First-principles data

Ag diffusion along the Σ9 (221)[1-10] symmetric tilt grain boundary in fcc Rh
functional: r²SCAN
remark: this method missed its lab check
migration barrier of the pair of substitutional Ag and a vacancy on Rh sites (along [1-10]): 1.61 eV
migration barrier of the pair of substitutional Ag and a vacancy on Rh sites (along [11-4]): 1.91 eV
migration barrier of the Ag interstitial or interstitialcy (along [1-10]): 1.28 eV
migration barrier of the Ag interstitial or interstitialcy (along [11-4]): 1.61 eV